Task: estimate the DD-r2SCAN result for the point defect As_O in monoclinic hafnia in P21/c (on the O site with 4 Hf neighbours at a mean 2.20 Å, net spin 0 μB at charge +3 and 1 μB at charge +2, in a metastable form at charge +2) (remark: it has rearranged away from the named sites; one charge is never the lowest (negative U); such values missed their lab check).
Answer: emission FWHM at 0 K for electron capture in charge state +3 0.48 eV

Q: What does DD-r2SCAN give for the point defect Nb_Si in zinc-blende Si0.5Ge0.5 (an ordered alloy, net spin 1 μB at charge 0 and 2 μB at charge -1) (remark: such values missed their lab check)?
A: The emission FWHM at 0 K for electron capture in charge state 0 is 0.06 eV and the PL FWHM (0 K, hole capture, initial charge -1) is 0.06 eV.

Task: estimate the HISS result for the point defect Be_Si in silicon (net spin 1 μB at charge -1 and 0 μB at charge -2) (remark: such values missed their lab check).
Answer: emission FWHM at 0 K for electron capture in charge state -1 0.24 eV and PL FWHM (0 K, hole capture, initial charge -2) 0.17 eV

Q: What does HISS give for the point defect V_Si in disilicon dinitride oxide in Cmc21 (net spin 1 μB at charge +1 and 0 μB at charge 0) (remark: such values missed their lab check)?
A: The emission FWHM at 0 K for electron capture in charge state +1 is 0.68 eV.